Within r²SCAN+D4, BiO(NO3) (Pcca, No. 54) is found to have a heat of formation of -0.79 eV/atom.
NbSeCl3 (P2/c) was studied in r²SCAN+rVV10, where its computed bandgap energy equals 1.02 eV.
Within r²SCAN+rVV10, Al2SbAs (P-4m2, No. 115) is found to have a ρ_calc of 4.03 g/cm3, an E_hull (compound itself excluded from the hull) of 37 meV per atom and an atomization energy per atom of 3.72 eV/atom.
CuCrO4(011) surface (Cmcm, No. 63) was studied in r²SCAN+U+rVV10, where its surface energy equals 0.63 J m⁻².
Within r2SCAN meta-GGA, PbBi8Si7O28 (Cm) is found to have a heat of formation of -2.07 eV/atom.
Ba3SnN(10-11) surface (P63/mmc, No. 194) was studied in r2SCAN meta-GGA, where its surface energy equals 0.46 J m⁻².
Within r2SCAN meta-GGA, Zr5Ge3 (P63/mcm) is found to have an elongation of the equilibrium morphology of 1, a Wulff shape flatness of 1.106, a percentage of total facet area from the dominant form in the equilibrium morphology of 38 %, a weighted surface energy γ̄ (Wulff shape) of 1.84 J m⁻², a 5 nm particle formation energy of -0.588 eV/atom and a Wulff crystal sphericity of 0.96.
Within r2SCAN meta-GGA, ZrGeSb (P4/nmm, No. 129) is found to have a ρ_calc of 7.46 g/cm3, an E_hull (compound itself excluded from the hull) of 2 meV per atom, an atomization energy per atom of 4.69 eV/atom and a DOS at the Fermi level of 0.32 per eV per atom.
Within HSE06 hybrid DFT, Gd3InMo6O24 (P1, No. 1) is found to have a computed bandgap energy of 4.53 eV.
Within r2SCAN meta-GGA, Ti5N4 (C2/m, No. 12) is found to have a mean atomic volume of 10.5 A^3/atom.
Within r2SCAN meta-GGA, olivine-type LiScSiO4 is found to have a shear modulus of 70 GPa and a Young's modulus of elasticity of 174 GPa.
Within r2SCAN meta-GGA, Mg3TeSe2 (Cc, No. 9) is found to have a r2SCAN electronic dielectric constant of 4.55.
Fe4Ga2O9(010) surface (Cc, No. 9) (on: anion) was studied in r²SCAN+U, where its adsorption energy of atomic hydrogen on a surface anion equals -1.33 eV.
Within r2SCAN meta-GGA, P as a dilute alloying solute in Ti2Ge3Si (Pmma, No. 51) is found to have an E_sol(P) of -0.23 eV, a solution energy of P at the solubility limit of 1.07 eV and a change in crystal volume on incorporating a single phosphorus impurity of 0.6 Å3.
Dy2Cd7 (P-3m1, No. 164) was studied in r2SCAN meta-GGA, where its heat of formation equals -0.25 eV/atom.
Within r²SCAN+rVV10, Hf2FeSi2 (C2/m, No. 12) is found to have a largest local moment of 1.46 μB, a saturation magnetization of 0.00 T, an absolute spin polarisation at the Fermi level of 0.00 % and an energy by which FM order is favored over the best competing order of -66 meV per magnetic atom.